Within PBEsol on r2SCAN+rVV10 geometries, a short-circuited Al(001)/KNbO3(001)/Al(001) capacitor with a tetragonal P4mm film (17 cation planes thick, ending in KO, fcc Al strained to fit the film, abrupt single-domain model) (remark: not checked against measurements; an electrode reconstructed; sensitive to the k-mesh; carriers spilled into the film in r2SCAN+rVV10, so barriers and fields reflect a pinned band edge, not the interface) is found to have an electric field across the film thickness (negative when opposing the polarisation) of -0.7 MV/cm.
one platinum atom on an unsupported 1T-phase PtS2 monolayer with one sulfur vacancy on the upper side (at the transition state for crossing the sheet) was studied in r2SCAN+rVV10, where its height above the mid-plane of the sheet equals 0.73 Å, its net atomic charge of Pt from Bader analysis equals 0.09 e, its Hirshfeld magnetic moment of Pt equals 0.00 μ_B, its spin moment of the whole cell (N↑ − N↓) equals 0 μ_B, its closest Pt–S distance equals 2.25 Å and its closest Pt-Pt contact equals 2.53 Å.
Within LAK on r2SCAN geometries, the nearest metal to an H on metal at an O vacancy holding one H (charge +1) in underdense amorphous InGaZnO4 of density 4.75 g/cm³ (remark: such values missed their lab check; a learned potential made the glass; some sites include a lasting rearrangement of the glass) is found to have an arithmetic mean of the unsigned ⁷¹Ga quadrupole couplings C_Q (eQV_zz/h) at 12 such gallium sites of 16.5 MHz, a ⁷¹Ga QCC magnitude (C_Q), min. of 12 sites where the metal is Ga of 8.1 MHz, a largest absolute ⁷¹Ga NQCC (C_Q) across 12 sites where that atom is Ga of 22.1 MHz and a std. dev. (1σ) of abs(C_Q) for ⁷¹Ga over 12 sites where the atom is Ga of 4.2 MHz.
Within r2SCAN on HSE06 geometries, a carbon–copper defect pair (C_Si–Cu_i) in α-quartz silicon(IV) oxide (space group P3221) (defect charge 0, electron spin 1/2, point symmetry ~C2) is found to have an integrated spin density summed over all C sites of 0.20 electrons, an integrated spin density summed over all Cu sites of 0.55 electrons, an integrated spin density summed over all O sites of 0.24 electrons and an integrated spin density summed over all Si sites of 0.01 electrons.
Within r2SCAN+rVV10//rev-vdW-DF2, the elementary step MoO(OH)(ads) + H(ads) → MoO(ads) + H2O(ads) on the Si-terminated (110) surface of Mo5Si3 (remark: this method puts whole depositions too far uphill) is found to have a reaction energy with each species adsorbed separately of 1.40 eV.
Within r2SCAN, the F-for-O substitution in amorphous In-Ga oxide with 1 In to every 2 Ga (charge -1, as a fluoride ion, with two electrons trapped near it, with F bonded to Ga at 1.86 Å, In at 2.55 Å) (remark: a learned potential made the glass) is found to have a highest defect-mode frequency in the harmonic, fixed-host approximation of 441 1/cm and a net atomic charge of that F from Bader analysis of -0.82 e.
Os on Ga's site in beta-Ga2O3 (space group C2/m) (in its lowest form at each charge) was studied in HSE06 (remark: not checked against measurements), where its relaxation volume in charge state 0 equals 4.4 Å³.
The etch step (*Si)3SiH + H2O(g) + NH3(g) → (*Si)3Si(OH) + H2(g) + NH3(g) (H2O replacing H, with NH3 as the proton's relay) on Si(111) terminated with one H per outermost Si atom (in-plane supercell area: 1.15 nm2) was studied in ωB97M-V//r2SCAN+rVV10 (remark: r2SCAN+rVV10 missed its lab check on barriers; a higher saddle may lie on the way; the saddle covers only part of the step), where its forward activation barrier starting from the adsorbed reactant equals 1.02 eV, its transition-state energy vs. reactants at infinite separation equals 0.48 eV and its reverse reaction barrier with the products still adsorbed equals 1.26 eV.
Within harmonic transition-state theory on rev-vdW-DF2, C2H4(ads) → 2 CH2(ads) on PtSi(011) (Si termination, cell axes b < a < c) (remark: this method missed its lab check on barriers) is found to have a log10 of the forward rate constant in s⁻¹ at 200 °C of -8.9, a log10 of the forward rate constant in s⁻¹ at 300 °C of -4.7, a log10 of the forward rate constant in s⁻¹ at 400 °C of -1.8, a log10 of the reverse rate constant in s⁻¹ at 300 °C, per site at unit coverages of 6.1 and a log10 of the reactive uptake coefficient per gas-surface collision at T = 300 °C of -6.7.
Within LC-ωPBE-D3(BJ)/SMD//B3LYP-D4, the solution-phase reaction HOCl + Si(OH)3(SiH3) → HCl + Si(OH)3(OSiH3) (solvent: water) (solutes in molecular (undissociated) form, 1 M in pure water, implicit solvation only) (remark: checked against only a few measurements) is found to have a Gibbs free energy of reaction at 25 °C of -454.7 kJ mol⁻¹.
Within r2SCAN+rVV10, NH2 adsorbed on Mo(110), with half a layer of O in threefold hollows (2×1) (coverage 0.89 per nm², intact) is found to have a net Bader charge of the adsorbate of -0.45 e, an adsorption-induced work function change of -0.31 eV and an absolute Hirshfeld spin moment of the adsorbate of 0.00 μ_B.
Within rev-vdW-DF2, *MoO(NH)Cl3 → *MoOCl3 + *NH on β-Mo2N(001) (Mo/N-terminated) is found to have a molybdenum-nitrogen distance in the activated complex (bond being broken) of 3.07 Å, a ν‡ (magnitude of the imaginary frequency, fixed slab) of 73 1/cm, a transition-state net Bader charge of the adsorbate of -1.73 e and a zero-point energy correction to the forward activation energy of -0.04 eV.